Calculated properties

| formula | system | method | remark | core-level Si 2p3/2 binding-energy shift (relative to Si bonded to N and 3 C in gaseous SiMe3(NHSiMe3)) [eV] | initial-state part of the Si 2p3/2 shift (relative to Si bonded to N and 3 C in gaseous SiMe3(NHSiMe3)) [eV] | final-state (screening) part of the Si 2p3/2 shift (relative to Si bonded to N and 3 C in gaseous SiMe3(NHSiMe3)) [eV] |
|---|---|---|---|---|---|---|
| amorphous SiO$_2$ with 4.1 OH groups/nm² | Si atom (in a molecule with no bond to the surface; bonded to N and 3 C; one of 2 alike) of intact adsorbed SiMe3(NHSiMe3), surface coverage 0.69 nm⁻² | r2SCAN ΔSCF on r2SCAN+rVV10 geometries | not checked against measurements; one small patch, and a learned potential made the glass; the surface is metastable, as it has a lower form | -0.14 | 0.49 | -0.63 |